Calculated properties

According to HSE, a Sb-on-Te substitution (Sb_Te) in Sc2GeTe [R-3m] (on 1 of 7 sublattice sites) has a substitution energy E_sub of 1.20 eV.